Simulation summary

compound  space group  functional  remark  formation energy [eV per atom]  experimental value
orthorhombic IrSeTe  Pmn2₁, no. 31  DFT (PBE)  -  -0.22  -
tetragonal Na₂CdF₂Cl₂  P4/mmm, no. 123  r2SCAN meta-GGA  doubtful: it includes the strain energy of another functional's geometry  -2.11  -
SnSiO4  Cmmm  r2SCAN meta-GGA  -  -2.23  -
Sr3CoSb2O9  Immm  PBE+U  -  -2.44  -
rhombohedral Sc₄InN₅  R3̄m, no. 166  DFT (PBE)  doubtful: it includes the strain energy of another functional's geometry  -1.45  -
Mg4HfSnO8  P2/m  r2SCAN meta-GGA  -  -2.92  -
orthorhombic ScPb₂TaO₆  Amm2, no. 38  r2SCAN meta-GGA  -  -2.61  -
orthorhombic RbBaCrO₃  Cmce, no. 64  PBE+U  -  -2.25  -
rhombohedral AuAgAl  R3m, no. 160  DFT (PBEsol)  -  -0.17  -
Ru2Nb3N5  R-3m  PET-OMAD-S (machine-learned potential)  -  -0.56  -
ZrNi2Sb  P63/mmc  SevenNet-0 (machine-learned potential)  -  -0.57  -
trigonal Sn₃SiO₈  P3m1, no. 156  DFT (PBE)  doubtful  -1.54  -
NaCu7O4  C2/m  r2SCAN meta-GGA  -  -0.61  -
Ho6Fe16Pd7  Fm-3m  DFT (PBE)  -  -0.15  -
CuPt-ordered In2AsSb  R3m  r2SCAN meta-GGA  doubtful: it includes the strain energy of another functional's geometry  -0.29  -
hexagonal LaIr₃GeSi  P6/mmm, no. 191  r2SCAN meta-GGA  doubtful: it includes the strain energy of another functional's geometry  -0.89  -
Cu6SbAsS8  Pm  PET-OMAD-S (machine-learned potential)  -  -0.25  -
orthorhombic BN  Fmm2, no. 42  SevenNet-l3i5 (machine-learned potential)  doubtful: it includes the strain energy of another functional's geometry  -1.30  BN (phase not stated): formation enthalpy = -254.4 kJ/mol (298 K)
trigonal Hf₈Al₂C₃N₃  P3m1, no. 156  DFT (PBEsol)  doubtful: it includes the strain energy of another functional's geometry  -1.35  -
monoclinic PdIr₃GeSi₃  Pm, no. 6  DFT (PBEsol)  -  -0.64  -
monoclinic Pb₃ZrNb₂O₉  Pm, no. 6  DFT-LDA  -  -2.54  -
trigonal Cu₂STe  P3m1, no. 156  PET-OMAD-S (machine-learned potential)  -  -0.08  -
Ge3SeTe2  C2/m  DFT (PBEsol)  -  -0.17  -
monoclinic YScAl₄N₆  Cm, no. 8  DFT (PBEsol)  -  -1.54  -
pyrargyrite Ag₃SbS₃  R3c, no. 161  r2SCAN+D4  doubtful: it includes the strain energy of another functional's geometry  -0.24  formation enthalpy = -141 kJ/mol (298 K, EMF)
Ag2GaAlO4  P-3m1  DFT (PBEsol)  -  -1.69  -
Nd2NiO4  I4/mmm  r2SCAN meta-GGA  not the ground state; doubtful: it includes the strain energy of another functional's geometry  -2.89  -
tetragonal Li₄WO₄  I4/mmm, no. 139  r2SCAN meta-GGA  doubtful: it includes the strain energy of another functional's geometry  -2.04  -
TaTiCN  R3m  SevenNet-0 (machine-learned potential)  -  -1.16  -
monoclinic Sc₂MgCdGa₂O₈  Pm, no. 6  MACE-MPA-0 (machine-learned potential)  -  -2.58  -
hexagonal ZnTe  P6₃mc, no. 186  RPBE  doubtful: it includes the strain energy of another functional's geometry  -0.47  ZnTe (zincblende, F-43m): formation enthalpy = -119.2 kJ/mol (298 K)
elpasolite Rb2NaAlF6  Fm-3m  revPBE+D3(BJ)  -  -3.18  -